{"compound": "amorphous Ta2O5 with 4.7 OH per nm²", "system": "surface O atom (bonded to Ta, and to Ti of the adsorbate; 1.0 Å below the adsorbate-free surface's top heavy atom) beside the adsorbed product of the step O-H* + O-Ti(NMe2)3* → (O)2Ti(NMe2)2* + HNMe2 (earlier: Ti(NMe2)4 binds at O-H and loses NMe2 as HNMe2), coverage 0.79 per nm²", "method": "r2SCAN+rVV10", "remark": "one small patch, and a learned potential made the glass; the surface is metastable, as it has a lower form; the product may have lower forms", "length of the O–Ta bond [Å]": 1.91, "d(O–Ti_ads) [Å]": 1.84}